| crystal | space group | system | method | remark | result |
|---|---|---|---|---|---|
| gaseous V(NtBu)I3⁻ | - | doublet, anion of: (tert-butylimido)triiodovanadium | ωB97X-D3(BJ) | - | ZPE 3.521 eV |
| 3C-SiC | - | Mn-on-Si substitution, 3C polytype, charge -1, spin 2, about Cs symmetry, nucleus: Si with 4 C at 1.83 to 1.89 Å, 3.11 Å from the atom with the most spin | HSE06 hybrid DFT | the isotropic part lacks core polarization | weakest principal silicon-29 hyperfine coupling -6.37 MHz; ²⁹Si hyperfine parameter A$_{2}$ (principal values ordered by magnitude) -6.72 MHz; ²⁹Si HF tensor principal value A$_{ii}$ (largest in magnitude) -8.05 MHz |
| SiH$_{2}$CH$_{3}$ adsorbed on the silicon-terminated (112) face of tetragonal WSi$_{2}$ already carrying 14.5 silicon adatoms per square nanometer | - | surface cell area 1.24 nm² | RPBE//rev-vdW-DF2 | the same calculation in rev-vdW-DF2 missed its lab check on clean surfaces; the search may have missed a lower arrangement of the layer | formation energy relative to CH$_{4}$(g), SiH$_{4}$(g) and H$_{2}$(g) -0.07 eV |
| oxygen-doped 4H-SiC (P6_3mc) with [O_Si] = 7.6×10²⁰ cm⁻³ (1.56% of that sublattice) | - | neutral charge state, periodic dopant images, hexagonal site coordinated by 4 C, cell held at the pristine r2SCAN lattice, point symmetry m (Cs), SOC neglected | TASK on r2SCAN geometries | not checked against measurements; another form is close in energy, and other methods may prefer it | ΔE$_{V}$ on doping (host-core aligned) 0.053 eV; VBM spectral weight 85 %; percentage contribution of oxygen to the valence band maximum (VBM) 5.4 %; energy of the minority-spin valence band edge relative to the majority-spin edge 0.043 eV; shift of the conduction band minimum on doping, referenced to the host atomic cores 0.054 eV; unfolded weight at the conduction band edge E$_{c}$ 84 % |
| the aqueous conversion of [Zr(C3H4O3)(H2O)6]²⁺ (square antiprismatic, singlet, ligand bound by 1 alcohol O and 1 carboxyl O) to [Zr(C3H5O3)(OH)(H2O)5]²⁺ (dodecahedral, singlet, ligand bound by 1 alcohol OH and 1 carboxyl O, protonated at coordinated alcohol O) | - | balanced by liquid water; ligand, in any protonation state: L-lactate | LC-ωPBE-D3(BJ)/SMD//B3LYP-D4 with no outer waters | not checked against measurements | standard-state Gibbs free energy change (25 °C) 7.3 kJ/mol |
| (0001)-oriented hexagonal La$_{2}$O$_{3}$ with a hydroxylated surface carrying 10.0 OH sites per nm² | - | surface O atom (bonded to 3 La, and to Hf of the adsorbate; 0.7 Å below the adsorbate-free surface's top heavy atom) beside intact adsorbed HfCl4, adsorbate coverage of 0.83 per nm² | HSE06 ΔSCF on r2SCAN+rVV10 geometries | its lab check passed, but had no case like this; one of several forms of this termination; the surface is metastable, as it has a lower form; a bond of the surface opens; a little less sure, as it converged slowly | binding energy E$_{b}$ of the oxygen 1s level with respect to the vacuum level of the surface without adsorbates (calibrated to one measured line) 533.09 eV |
| m-ZrO$_{2}$ | - | Au-on-Zr substitution, charge -2, spin 1/2, about C1 symmetry, nucleus: Zr with 7 O at 2.00 to 2.28 Å, 3.67 Å from the atom with the most spin | r2SCAN on HSE06 geometries | hardly checked against measurements for such a metal; the isotropic part is numerically unsure by about 3 MHz; the isotropic part lacks core polarization; in a test radical the isotropic part was over 25% off the all-electron value | isotropic component of the ⁹¹Zr hyperfine tensor -5.98 MHz |
| Mo(PF$_{3}$)$_{6}$* → Mo(PF$_{3}$)$_{5}$* + PF$_{3}$* on Mo(110) with 1.7 PF$_{3}$/nm² preadsorbed | - | surface cell area 1.75 nm² | RPBE//rev-vdW-DF2 | a lower path, on which other bonds change too, may exist; only an estimate, as no saddle converged; the clean surface's value is doubtful | ΔE$_{a}$,app (covered − clean), with gas-phase reference states 0.24 eV |
| diffusion of the pair of substitutional Pd and a vacancy on Ni sites along the Σ5 (310)[001] symmetric tilt grain boundary in CsCl-type NiAl | - | - | GGA-PBEsol | not checked against measurements | segregation energy referenced to the identical defect in bulk NiAl (negative values favor segregation) -0.77 eV |
| the reaction (CH3)3CNH2* → CH3C(CH3)CH3* + NH2* on Hf/N-terminated HfN(100) | - | - | optB88-vdW//rev-vdW-DF2 | the same calculation in rev-vdW-DF2 missed its lab check | reaction barrier measured from the adsorbed reactant 1.23 eV; transition-state energy relative to the gas-phase reactant -0.17 eV |
| ordered Mg$_{0.5}$Zn$_{0.5}$Se | P$\bar{4}$m2, #115 | Si-on-Se substitution, ordered phase of the alloy | r2SCAN+rVV10 with HSE06 band edges | such peaks were too low in GaN | luminescence band maximum for radiative capture of a hole by the defect with charge -1 1.29 eV |
| orthorhombic (Pca2_1) Hf$_{0.5}$Zr$_{0.5}$O$_{2}$(001) ferroelectric capacitor with Ag(111) electrodes at zero bias | - | 8 cation planes thick, ordered alloy, fcc Ag strained to fit the film, abrupt single-domain model, polarization counted from cubic fluorite, polarized from bottom to top, with one O moved from the film's outermost layer into the electrode at the bottom interface, one per 79 Å², neutral cell, planes counted from the interface that the polarization points away from | r2SCAN+rVV10 | not checked against measurements | average cation charge from Bader analysis in cation layer 1 2.54 e; average cation charge from Bader analysis in cation layer 2 2.66 e; average cation charge from Bader analysis in cation layer 3 2.67 e; average cation charge from Bader analysis in cation layer 4 2.67 e; average cation charge from Bader analysis in cation layer 5 2.67 e; average cation charge from Bader analysis in cation layer 6 2.67 e |
| V_O carrying 2 extra H atoms near the SiO$_{2}$/GaN(1$\bar{1}$00) heterointerface | - | a-SiO$_{2}$ side of interface 1, d = 0.7 Å | r2SCAN meta-GGA | one site in one model; includes a wider rearrangement of the stack; not checked against measurements | final-minus-initial energy of the passivation reaction, exchanging atoms with molecular H$_{2}$, at E$_{F}$ = E$_{v}$ + E$_{g}$/2 of GaN -0.85 eV |
| cyclo[C(CH$_{3}$)(SiI$_{2}$)CHCHCHCH]* → (MeCp)* + SiI$_{2}$* on the Si-terminated HfSi(210) surface (axes b < c < a) | - | - | harmonic transition-state theory on RPBE//rev-vdW-DF2 | - | log₁₀ of the forward rate constant k$_{f}$ (s⁻¹) at 200 °C 6.1; log₁₀ of the forward rate constant k$_{f}$ (s⁻¹) at 300 °C 7.4; log₁₀ of the forward rate constant k$_{f}$ (s⁻¹) at 400 °C 8.3; log10 of the backward rate constant in site⁻¹ s⁻¹ at 300 °C and unit coverages -1.8 |
| zinc-blende Si$_{0.5}$Ge$_{0.5}$ | - | Ga-on-Si substitution paired with O in an interstitial position, an ordered alloy, charge -1, Cs symmetry, local vibrational mode: the highest of 3, mainly a stretch of Si-O | PBEsol at r2SCAN's lattice | - | harmonic vibrational frequency (64-site supercell, single k-point) 955 cm⁻¹ |
| a-In–Ga–Zn–O with cation ratio In:Ga:Zn = 4:2:3 | - | metal atom (of those within 4 Å) whose 1s level changes most at interstitial H (charge +1) | r2SCAN ΔSCF | not checked against measurements; a learned potential made the glass; some sites aren't minima in HSE06; some sites include a lasting rearrangement of the glass | intersite spread in the chemical shift of the In 3d photoelectron binding energy (1σ, restricted to the 10 sites where that atom is In) 0.30 eV |
| Si(111), with one OH on each top Si atom | - | etch step (*Si)3Si(OH) + HF(g) + HF(g) → (*Si)3SiF + HF(g) + H2O(g) (HF replacing OH, with a second HF as the proton's relay), 1.15 nm² cell | HSE06-D3(BJ)//r2SCAN+rVV10 | its k-points omit Γ, so the gap may be too wide | bottom of the slab's unoccupied states relative to vacuum at the end of the step, with any evolved gas removed -3.38 eV |
| BN | - | recoiling N atom, h-BN structure, bonded to 3 B, 192-atom cell, 0 K, r2SCAN+rVV10 lattice parameters, PKA direction [0.76 -1 0.24 -0.22] in four-index notation, 24° off-bond, 0.6 Å impact parameter on the B atom 1.3 Å ahead, individual trajectory, recoil energy 32.6 eV | r2SCAN meta-GGA | not checked against measurements | stored energy E$_{stored}$ of the displacement damage after structural relaxation 9.32 eV |
| Ta$_{4}$N$_{5}$ | I4/m, #87 | Li-on-Ta substitution | r2SCAN meta-GGA | not checked against measurements | solution energy of Li relative to bulk Li and bulk Ta -0.07 eV |
| YSi | Cmcm, #63 | O in an interstitial position paired with a Si vacancy defect | r2SCAN + defect scattering theory | not checked against measurements | direction-averaged residual resistivity per atomic percent in the dilute limit 83.3 μΩ cm per at.%; a-axis residual resistivity per atomic percent in the dilute limit 162 μΩ cm per at.%; Δρ$_{0}$,b/c in the dilute limit 72.2 μΩ cm per at.%; residual resistivity increase per at.% of defects along [001], dilute limit 16.2 μΩ cm per at.% |
| amorphous HfO2 with 6.7 OH per nm² | - | Cl atom (in AlCl2; bonded to Al; accepting 2 H bonds from O) of the adsorbed product of the step O-H* + AlCl3 → O-AlCl2* + HCl, coverage 0.84 per nm² | r2SCAN on r2SCAN+rVV10 geometries | one small patch, and a learned potential made the glass; the product may have lower forms | Q$_{Bader}$ of Cl (ground state) -0.82 e; q$_{Bader}$(Cl) with the core hole (hole charge included) 0.01 e; change in adsorbate Bader electron population from the ground state to the core-hole state (overestimates electron transfer) 0.13 |
| the reaction Ti(N(CH3)2)2Cl2* → Ti(CH3NCH2)(N(CH3)2)Cl2* + H* on Al-terminated Al3Ti(110) precovered with 2.9 CH3CH(CH2)CH3 per nm² | - | 1.4 nm² cell | rev-vdW-DF2 | this method missed its lab check on clean surfaces' barriers; the layer rearranges into a higher form than its reference, and a lower one may exist; the search may have missed a lower arrangement of the layer | reaction barrier measured from the adsorbed reactant 1.56 eV; transition-state energy relative to the gas-phase reactant 0.46 eV; ΔE$_{a}$,app (covered − clean), with gas-phase reference states 1.03 eV |
| Ru | P6$_{3}$/mmc, #194 | cleavage through a sheet of As on Ru sites in the (0001) plane, As in the uncleaved crystal, As areal density 3.95 nm⁻², i.e. 1 per 4 primitive 2D cells, uncharged cell, interlayer spacing 2.13 Å at the cut | r2SCAN meta-GGA | r2SCAN probably overstates the clean faces' magnetism | Bader charge on As -0.02 e; nearest As–Ru separation 2.664 Å; out-of-plane expansion at the sheet -0.02 Å |
| hydroxylated MgO(111), with 13.1 bridging OH per nm², after replacing 1.1 OH per nm² by Br | - | 0.92 nm² cell | HSE06//r2SCAN+rVV10 | - | vacuum level offset between the modified and unmodified surfaces (modified minus unmodified), referenced to the bulk-like region of the slab 1.39 eV |
| a-In–Ga–Zn–O with cation ratio In:Ga:Zn = 1:2:1 | - | O atom (neighbours Ga at 1.85 Å (which has 4 O), Ga at 1.88 Å (4 O), Zn at 2.05 Å (5 O); 2.89 Å from the defect) at an O vacancy with one H 3.7 Å away (charge 0; as H on metal; the missing O was bonded to 1 In and 2 Ga; the metals nearest to the vacant site are In at 1.7 Å, Ga at 1.8 Å, In at 2.7 Å, Ga at 2.8 Å and Ga at 3.2 Å) | LAK on r2SCAN geometries | not checked against measurements; a learned potential made the glass; it may ionize in a larger cell; this form is never the stable one in HSE06 | oxygen-17 isotropic hyperfine coupling (HFC) -103 MHz; smallest-magnitude principal value of the ¹⁷O hyperfine tensor -91.0 MHz; principal ¹⁷O HFCC (middle in magnitude) -92.0 MHz; principal value of A(¹⁷O) with the largest magnitude -125 MHz |
| polar orthorhombic (Pca21) HfO$_{2}$ with Sr on 6.25% of the cation sites and W on 6.25% of the cation sites | - | stress-free, one Hf$_{28}$Sr$_{2}$W$_{2}$O$_{64}$ SQS, homogeneous ferroelectric reversal, oxygen shifting across the cation planes via the Pbcm phase | r2SCAN meta-GGA | the same calculation in r2SCAN+rVV10 missed its lab check; real films switch at far lower fields | intrinsic coercive field from the maximum slope of the switching path, forward 18.8 MV/cm; homogeneous-switching coercive field from the path's steepest slope, backward 17.9 MV/cm |
| galena (PbS) | - | Hf-on-Pb substitution | DD-RSH-CAM | - | minimum Hf–S interatomic distance in charge state +2 2.57 Å; Hf displacement from the ideal lattice site, charge state +2 0.00 Å |
| amorphous SiO$_{2}$ surface with a coverage of 4.1 OH/nm² | - | etch step (*O)SiF3 + Cl2(g) → *OCl + SiClF3(g) (Cl2 breaking the last Si-O back bond; once the site has reacted with 1 HF), reaction site: Si, initial bonds to F: 1.56, 1.57 and 1.58 Å, to O: 1.59 Å, bond broken: 1.59 Å, cell area: 1.45 nm² | HSE06-D3(BJ)//r2SCAN+rVV10 | not checked against measurements; one patch of a glass that a learned potential made; one site of one small amorphous model; the surface is metastable, as it has a lower form | adsorption energy E$_{ads}$ before reaction (negative = exothermic) -0.35 eV; overall reaction energy (isolated reactants to isolated products) 1.53 eV; energy change on forming the adsorbed products from the separated reactants 1.13 eV; desorption energy E$_{des}$ of the volatile product 0.40 eV |
| bixbyite In2O3 | Ia-3 | Ga on In's site next to Mo on In's site, in its lowest form at each charge | HSE06 hybrid DFT | its two charges lie on unlike sites or axes; not checked against measurements | (+3/+2) charge transition level above the VBM 1.63 eV |
| H-containing amorphous SiOCN (11 at.% H, simulated as Si$_{40}$O$_{40}$N$_{18}$C$_{10}$H$_{14}$) | - | reaction Si-N + HBr → Si-Br + H-N of one molecule with one Si-N bond, Si–N scission at a site chosen as representative, 1.78 Å bond, target Si bound to 1 O, 2 N and 1 C, leaving-group N shared by 3 Si with its other bonds at 109° and 126° to the cleaved one | transition-state theory on r2SCAN+rVV10 | not checked against measurements; the glass is a bond-switching model; the attacked bond doesn't fully break; no tunnelling or back reaction | log10 of the pre-exponential factor in s⁻¹ at 25 °C, including the zero-point contribution 12.9; log10(k/s⁻¹) at 400 °C, with the molecule already next to the bond -1.9; log₁₀ k$_{eff}$ (effective rate per bond in s⁻¹, equilibrium with 1 bar gas, 400 °C) -4.9; log10 of the pre-exponential factor in s⁻¹ at 400 °C, including the zero-point contribution 12.7; log10(k/s⁻¹) at 900 °C, with the molecule already next to the bond 4.3; log₁₀ k$_{eff}$ (effective rate per bond in s⁻¹, equilibrium with 1 bar gas, 900 °C) -0.4 |
| near-interface O dangling-bond defect (O bonded to two Al) with additional H in a-Al$_{2}$O$_{3}$/monolayer MoS$_{2}$ | - | a-Al$_{2}$O$_{3}$ side of interface 1, d = 1.3 Å | HISS | one site in one model; the defect moves or rebonds away from this site; includes a wider rearrangement of the stack; its depth differs with its charge; a lower structure may be missing; not checked against measurements | binding energy (positive if bound) relative to a free H atom, Fermi level at the VBM of monolayer MoS$_{2}$ 4.20 eV |
| β-Si3N4(0001) with 6.0 NH2 and 6.0 NH per nm² | - | reaction N-H* + B(OMe)3 → N-B(OMe)2* + MeOH (first ligand exchange), 1.50 nm² cell | r2SCAN+rVV10 | not checked against measurements | adsorption energy E$_{ads}$ of the reactant (negative = exothermic) -0.57 eV; overall reaction energy ΔE (isolated reactants → isolated products) 0.03 eV; pre-desorption reaction energy E$_{rxn}$ (vs. separated reactants) -0.30 eV; desorption energy of the gaseous byproduct 0.34 eV |